amorphous oxide of In and Ga in the atomic ratio 3:1, O atom (bonded to 4 In; 3.71 Å from the defect) at an O vacancy with one H 2.3 Å away (charge -1; as H on metal; the missing O was bonded to 3 In; the metals nearest to the vacant site are In at 1.3 Å, In at 2.0 Å, In at 2.5 Å, In at 3.7 Å and In at 3.8 Å)
functional: r2SCAN
remark: not checked against measurements; a learned potential made the glass; the structure isn't a minimum in HSE06; it may ionize in a larger cell; metals trap two of the electrons, and in HSE06 such forms are almost never as stable as charge +1; without the cell's charged background, about 0.2 eV higher per unit of positive charge; with the core hole its sign may differ
initial-state O 1s binding-energy shift (relative to its element's mean in the defect-free film): -0.21 eV
initial-state O 1s binding-energy shift (relative to the same atom without the defect): 0.10 eV

gas-phase dissociative electron attachment e⁻ + BMe2(acac) → BMe(acac)⁻ + CH3, acac: acetylacetonato
functional: r2SCAN-D4//ωB97X-D3(BJ)
remark: not checked against measurements
thermochemical threshold energy at 0 K: 2.21 eV

reaction Rh(MeCp)(chd)* → Rh(cyclo[CH2CHCHCHCHCH])(MeCp)* + H* on Rh(211), chd: 1,3-cyclohexadiene
functional: r2SCAN+rVV10//rev-vdW-DF2
remark: the same calculation in rev-vdW-DF2 missed its lab check; an adsorbate's ring lies on the surface, and has nearly left its metal; DFT didn't follow the whole path; the slab's lower magnetic state isn't used
activation barrier from the adsorbed reactant: 0.11 eV

Mo (space group Im-3m, #229), Ni_Mo + C_i defect complex, supercell, N_sites = 108
functional: PBEsol on rescaled r2SCAN geometries
remark: not checked against measurements; the interaction reaches far, so further shells and periodic images may matter; only an order of magnitude, with no vibrational entropy
log10 of the equilibrium pairing constant (the pairs' concentration over the product of the lone atoms', all per host atom, in dilute solution at 100 °C): 16.0
log10 of the equilibrium pairing constant (the pairs' concentration over the product of the lone atoms', all per host atom, in dilute solution at 400 °C): 9.0

interstitial H in amorphous In-Hf-Zn-O with an In:Hf:Zn atomic ratio of 3:1:2, N = 145 atoms, sample 1, E_F − E_CBM = 0, with respect to ½H2
functional: HISS
remark: a learned potential made the glass; not checked against measurements
formation energy at the most stable site (charge +1): -0.48 eV
formation energy at the most stable site (charge -1, counting only the hydride at -1): -0.44 eV
formation energy at the most stable site (charge -1, as a hydroxyl beside two trapped electrons): -1.16 eV

F_O at a singly Hf-coordinated O dangling-bond site near the amorphous HfO2/1L-MoS2 interface, d_int = 2.0 Å (in a-HfO2, from interface #1)
functional: HSE06+D3(BJ)
remark: one site in one model; not checked against measurements
passivation reaction energy (negative if exothermic) exchanging atoms with F2 molecules and O2 molecules (Fermi level at mid-gap of monolayer MoS2): -3.55 eV

parallel bilayer of H-WTe2 on PtS2 in AbC CaC stacking, sites labeled bottom to top, uppercase for anions and lowercase for cations, strained to the same lattice parameter
functional: rev-vdW-DF2
remark: not checked against measurements
electrostatic potential step (vacuum above minus below): 186.8 mV

In-Ga-Zn oxide (amorphous, 3:1:1 metal atomic ratio), In atom (bonded to 6 O; 3.86 Å from the defect) at an O vacancy holding one H (charge +1; as H on metal; the missing O was bonded to 1 In and 2 Ga; nearest metals Ga at 1.9 Å, Ga at 2.2 Å, In at 2.8 Å, In at 3.4 Å and In at 3.5 Å)
functional: LAK on r2SCAN geometries
remark: such values missed their lab check, which had only other elements; a learned potential made the glass
quadrupole coupling C_Q of ¹¹⁵In: -191 MHz

Ti (space group P6_3/mmc, #194), Fe solute
functional: r2SCAN
remark: this method missed its lab check
equilibrium activation energy of diffusion as an interstitial, from its most stable site: 1.30 eV

zinc blende CdTe, Mo interstitial defect
functional: HSE06
remark: a lower state may be missing; this method missed its lab check on levels
zero phonon line (electron capture at charge +2): 0.98 eV
relaxation energy (electron capture at charge +2): 0.65 eV

solid Fe(C17H29)(C7H19Si2) (C17H29 has SMILES CC(C)(C)c1cc(C(C)(C)C)[c-](C(C)(C)C)c1, C7H19Si2 has SMILES C[Si](C)(C)[CH-][Si](C)(C)C), molecular crystal, SG P21/c, 4 f.u./primitive cell
functional: rev-vdW-DF2
density: 1.127 g/cm³
lattice constant along the unique axis: 14.642 Å

monoclinic HfO2(001) sandwiched between TiN(111) electrodes, Hf atom (bonded to 6 O at 2.05 to 2.23 Å and 1 N at 2.17 Å; bonded to the added N; 2.7 Å into the monoclinic HfO2(001) from the electrode's outer plane) at interstitial N (1.4 Å outside the electrode's outer plane) in a stack
functional: r2SCAN ΔSCF
remark: atoms' shifts narrowly missed their lab check; one small model of the interface; without the defect, a final state screened by an electron from the metal, up to 1 eV under the poorly screened one; a final state screened by an electron from the metal, up to 1 eV under the poorly screened one; the frozen core made Hf's shifts 21% too large in test molecules
core-level Hf 4f binding-energy shift (relative to the same atom without the defect): 0.34 eV

monoclinic ZrO2 (space group P2_1/c, #14), pair made of Hf on the Zr site and C on the O site, charge +3, spin 1/2, on the O site with 3 Zr at a mean 2.09 Å, about C1 symmetry, nucleus: Zr with 6 O at 2.06 to 2.21 Å and 1 C at 2.33 Å, 2.33 Å from the atom with the most spin
functional: DD-PBE0 on HSE06 geometries
quadrupole coupling eQVzz/h of ⁹¹Zr: 38.3 MHz
net spin on the atom (in its Voronoi cell): 0.113 electrons

AlInP2 (space group P-4m2, #115), Mo interstitial defect, atoms exchanged with reservoirs of the pure elements
functional: r2SCAN with HSE06 band edges
remark: a lower state may be missing; not checked against measurements
formation energy with Fermi level in mid gap: 3.51 eV
most stable charge with Fermi level in mid gap: 1 e

zero-bias junction of FE Hf0.5Zr0.5O2(001) (Pca2_1) with Ti-terminated TiN(111) on both sides, 8 cation planes thick, ordered alloy, rock-salt TiN strained to fit the film, single domain, polarization counted from cubic fluorite, with Ga in place of all the outermost cations and 1/2 O removed for each outermost cation at its top interface, polarized toward the top interface
functional: spin-polarized r2SCAN+rVV10 on geometries relaxed without spin
remark: the same calculation in HSE06 missed its lab check; an interface reacted
electron barrier (interface that the polarization points away from): 0.97 eV
electron barrier (interface that the polarization points toward): 1.60 eV
hole barrier (interface that the polarization points away from): 3.65 eV
hole barrier (interface that the polarization points toward): 3.02 eV

polar orthorhombic HfO2 (space group Pca2_1, #29), pair made of Y on the Hf site and Si on the Hf site, charge 0, spin 1/2, about C1 symmetry, nucleus: O with 2 Hf at 1.99 to 2.05 Å and 1 O at 2.19 Å, with the most spin
functional: DD-PBE0 on HSE06 geometries
remark: a lower, rearranged state exists; the electron may be partly the host's own
isotropic ¹⁷O hyperfine coupling a: -42.1 MHz
axial ¹⁷O hyperfine coupling b (A∥ = a + 2b): -95.2 MHz
quadrupole coupling eQVzz/h of ¹⁷O: -10.1 MHz
net spin on the atom (in its Voronoi cell): 0.594 electrons